Sc4Co2Au, (0001) film, about 14 Å thick (on the ordered crystal's own axes), with Y for the outermost Sc
functional: DFT-PBEsol
work function Φ: 2.43 eV

Cu2O3 (110) surface in Fdd2, 7.5 Å thick film
functional: r2SCAN+rVV10
work function Φ: 5.52 eV

RuCo2Ni2 (100) surface in C2/m, 3.6 Å thick film
functional: HISS
remark: doubtful
work function Φ: 4.17 eV

ScHf2NiCu2Al3 (010) surface in Amm2, 5.6 Å thick film
functional: DFT-HSE06
work function Φ: 3.40 eV

Fe5Co3PdNi in P4mm, (110) surface, 7.6 Å film
functional: vdW-DF
work function Φ: 4.48 eV

AgAl3 (001) surface in P4/nmm, 15.8 Å thick film
functional: HLE17
work function Φ: 5.26 eV

SrAu2Sn2 in P21/m, (100) surface, 9.5 Å film
functional: MS1
work function Φ: 3.88 eV

LaHg2, slab cut parallel to the (11-20) plane, approx. thickness 8 Å, Cd instead of the outermost Hg
functional: DFT (LDA)
work function Φ: 3.95 eV

Ir2Ni in Immm, (010) surface, 12.9 Å film
functional: DFT-r2SCAN
work function Φ: 5.54 eV

V3Ni2 (110) surface in I4/mmm, 5.3 Å thick film
functional: DFT-r2SCAN
work function Φ: 4.29 eV

Sc4SiSe3 (100) surface in I4/mmm, 5.4 Å thick film
functional: DFT-r2SCAN
work function Φ: 3.45 eV

In2Sb2S3Te3 in Pm, ultrathin sheet, 1L nanosheet
functional: DFT (LDA)
remark: doubtful
work function Φ: 5.43 eV

CrAl4, (101) film, about 12 Å thick ({215} on the underlying tetragonal axes), with Au for the outermost Al
functional: DFT-HSE06
remark: doubtful
work function Φ: 4.48 eV

HfPdAu2 (001) surface in Pmmn, 15.0 Å thick film
functional: DFT-PBEsol
work function Φ: 4.69 eV

W5Mo in P4/mmm, (110) surface, 8.9 Å film
functional: MS0
work function Φ: 4.86 eV

HfPtPdCu (100) surface in I-4m2, 7.9 Å thick film
functional: DFT-PBEsol
work function Φ: 4.55 eV

Au7Ag2In2 (110) surface in C2/m, 6.2 Å thick film
functional: BLYP
remark: doubtful: the cells may differ in a second way, such as a distortion that only some of them made, so their differences needn't come from the stated change
work function Φ: 4.22 eV

BaSbAs (010) surface in P2_1/m, 10.7 Å thick film
functional: DFT-PBEsol
work function Φ: 3.27 eV

RuIr2NiAl4 (110) surface in P4mm, 6.3 Å thick film
functional: r2SCAN+rVV10
work function Φ: 5.03 eV

RuCo2Ni3Al6 (100) surface in P2/m, 6.0 Å thick film
functional: DFT-PBEsol
work function Φ: 4.88 eV

RuAl2 in Fddd, (001) surface, 6.6 Å film
functional: DFT-HSE06
remark: doubtful
work function Φ: 4.34 eV

MgV5Ru6, slab cut parallel to the (001) plane, ~13 Å thick ({110} of the parent cubic lattice), outermost Ru replaced by Ni
functional: DFT-PBEsol
work function Φ: 4.41 eV

RhGe4 (10-10) surface in P3_121, 14.3 Å thick film
functional: WC
work function Φ: 4.35 eV

Sc4Pd2AgIn in R-3m, (10-10) surface, 6.8 Å film
functional: r2SCAN+rVV10
work function Φ: 3.59 eV